Simulation summary

Ag2MnCoO4 in P-3m1, 1 + 1 superlattice
functional: WC
density of states within about 0.4 eV of the Fermi level: 0.345 states/eV per atom
spin polarisation near the Fermi level: -53.92 %
largest spin moment on one atom: 2.056 μB

SrCa in Pmmn, 2 + 2 superlattice
functional: PBE
density of states within about 0.4 eV of the Fermi level: 1.200 states/eV per atom